Simulation summary

Formula & Space group & Case & Theory & Remark & Isotropic HFCC for lanthanum-139 [MHz] & Anisotropic ¹³⁹La hyperfine coupling constant b (A∥ = a + 2b) [MHz] \\
\hline
hexagonal La2O3 & P-3m1 & Ni on La's site, charge +1, spin 2, about Cs symmetry, nucleus: La with 7 O at 2.37 to 2.76 Å, 3.93 Å from the atom with the most spin, mean of 2 alike & r2SCAN on HSE06 geometries & hardly checked against measurements for such a metal; a lower, rearranged state exists; the isotropic part lacks core polarization & 5.09 & 1.28 \\